Task: estimate the a learned potential result for cobalt nickel silicide (CoNiSi4) [R-3m] (pair: Co Ni).
Answer: lowest energy to swap two atoms with a machine-learned force field (MLFF-optimized cells, not reoptimized by DFT) -0.05 eV and energy above the parent crystal of the most favorable other chemical ordering, from a machine-learning interatomic potential in cells optimized by it and not by DFT (smallest cells, or any if clearly below the parent) -5 meV/atom